First-principles data

(001) LiUN2 surface in No. 141, 5.5 Å thick film by HSE06 (remark: doubtful: it includes the strain energy of another functional's geometry) → surface energy σ 0.74 J m-2
SrPdSb in P-6m2, (11-20) surface, 6.8 Å film by PBEsol → work function 3.86 eV
Ba2Pt3 in No. 15, neutral vacancy on the platinum sublattice (site 1 of 2), 30-atom simulation cell by PBEsol → DOS within ~0.4 eV of EF 0.373 states/eV per atom
Y4ScS5 in No. 139, neutral vacancy on the sulfur sublattice (next to 1 Sc and 5 Y), 50-atom simulation cell by r2SCAN → mean radial shift ⟨Δr⟩ of the defect's first neighbours (negative if inward) 0.001 Å, maximum host-atom displacement Δr_max 0.067 Å
(001) Rh2Sn surface in No. 62, 12.0 Å thick film by HSE06 (remark: doubtful: it includes the strain energy of another functional's geometry) → surface energy σ 1.74 J m-2
Ga2GeSe in I-42d by MACE-MPA-0 (machine-learned potential) → K0 46 GPa
Co2PtCu5 in No. 65, neutral platinum-on-cobalt antisite defect (next to 2 Co, 8 Cu and 2 Pt), supercell size: 32 atoms, reference: pure elements by HSE06 (remark: doubtful: it includes the strain energy of another functional's geometry) → formation enthalpy -0.08 eV
(11-20) AgCrTe2 surface in No. 166, 7.9 Å thick film by r²SCAN+rVV10 → total magnetic moment per atom 0.75 μB/atom
Sr3Rh2Cu in R-3c, neutral Cu vacancy, 24-atom cell by vdW-DF-cx → DOS within ~0.4 eV of EF 0.690 states/eV per atom
Sr2AlGeBi in No. 11 by r2SCAN → mass density 4.916 g/cm^3, mean nearest-neighbor separation 2.908 Å, cell parameter a 8.948 Å, length of lattice vector b 4.427 Å, length of lattice vector c 9.217 Å, β (conventional cell) 116.5 °
CdN6 in No. 5 by PET-OMAD-S (machine-learned potential) → enthalpy of formation 0.36 eV per atom [experiment: CdN6 (Pbca): formation enthalpy = 108 kcal/mol (298 K)]
BaPdSn3, slab cut parallel to the (100) plane, roughly 10 Å in thickness, outermost Pd sites occupied by Au by PBEsol (remark: doubtful) → DOS within ~0.2 eV of EF 0.351 states/eV per atom
Co3Pd3Ni in No. 160 by PET-OMat-S (machine-learned potential) (remark: without LO-TO splitting) → highest phonon wavenumber at q = 0 (without LO–TO splitting) 256 1/cm
(100) SrMgPd surface in No. 62, 7.5 Å thick film by r²SCAN+D3(BJ)-ATM → work function 3.58 eV
Mg3In in P63/mmc by PBEsol → DOS within ~0.4 eV of EF 0.436 states/eV per atom
Ga2Al3N5 in No. 44, germanium substituting for gallium, substitution level 1/10 by r2SCAN → substitution energy E_sub 2.87 eV
(110) Zr3Mn2Au surface in No. 123, 4.5 Å thick film by HSE06 (remark: doubtful) → DOS within ~0.2 eV of EF 0.583 states/eV per atom
Ga3PAs2 in No. 6 by LDA → theoretical energy gap 0.62 eV
WMoRu6 in P-3m1, (0001) surface, 8.6 Å film by HSEsol → theoretical energy gap 0.00 eV
Ba5AuAg4 in P4/mmm by PBEsol (remark: without LO-TO splitting) → highest phonon wavenumber at q = 0 (without LO–TO splitting) 97 1/cm
(110) Hf4ZrC2N3 surface in No. 107, 6.8 Å thick film by PBEsol → surface energy σ 1.72 J m-2
Ti4TaRu3Al2 in No. 99, neutral ruthenium-on-aluminum antisite defect (next to 4 Al, 2 Ru and 8 Ti), supercell size: 40 atoms, reference: pure elements by BEEF-vdW (remark: doubtful: it includes the strain energy of another functional's geometry) → formation enthalpy -1.01 eV
FeAlGe in No. 107, neutral germanium-on-iron antisite defect, 27-atom simulation cell by PBEsol → DOS within ~0.4 eV of EF 0.409 states/eV per atom, DOS spin polarization near EF -6.66 %, total magnetization of the cell 9.432 μ_B, highest spin magnetic moment among all atomic sites 1.285 μ_B
(100) SrMnGe surface in No. 129, 9.9 Å thick film by HSE06 (remark: doubtful: it includes the strain energy of another functional's geometry) → surface energy σ 1.10 J m-2
TaPt2, (001) film, about 10 Å thick by r2SCAN → DOS within ~0.2 eV of EF 0.522 states/eV per atom
Na2NiH4 in No. 139, neutral lithium at an interstitial site, 35-atom simulation cell by HSE06 → DOS within ~0.4 eV of EF 0.138 states/eV per atom
FeCoPd2Ni5 in Cm by PBEsol → alloy formation enthalpy from the C2/m parent compounds Co2Pd2Ni5 and Fe2Pd2Ni5 -2.045 meV per atom, νH 0.311, aggregate compressional wave velocity VP 5.853 km s⁻¹, polycrystalline transverse sound velocity 3.066 km s⁻¹, Debye temperature from elastic wave velocities 452.1 K
ZrSn3S8 in No. 164, bromine substituting for sulfur (site 4 of 4), substitution level 1/24 by HSE06+D3(BJ) → theoretical energy gap between occupied and unoccupied states 0.000 eV
BaRh6Ge4 in No. 187, neutral vacancy on the rhodium sublattice (12-fold site), 33-atom simulation cell by r2SCAN → DOS within ~0.4 eV of EF 0.388 states/eV per atom
MnNi5Al2 in No. 139 by LDA → DOS within ~0.4 eV of EF 0.737 states/eV per atom, DOS spin polarization near EF 9.22 %, highest spin magnetic moment among all atomic sites 3.236 μ_B
Be2SSe in No. 115, arsenic substituting for sulfur, substitution level 1/16 by r2SCAN → substitution energy E_sub 3.31 eV
HfNb2CN2 in I4mm, (110) surface, 11.1 Å film by HSE06 (remark: doubtful) → work function 2.81 eV